ilmenite-type LiNbO₃ by DFT-LDA -> relative energy vs. the R-3c polymorph 14.01 meV per atom
YAlO3 (R-3c), started as R3c by DFT (PBEsol) -> relative energy vs. the R-3c polymorph 0.00 meV per atom